r²SCAN gives the titanium iron germanide TiFe14Ge [#65] a highest magnetic moment on any atom of 2.82 Bohr magnetons, a spontaneous magnetization of 2.08 T and a magnitude of the spin polarization at the Fermi level of 38 %. r²SCAN predicts that Er2SbSe [Pmmn] (remark: 4f levels left out) has a calculated band-gap energy of 0.00 eV.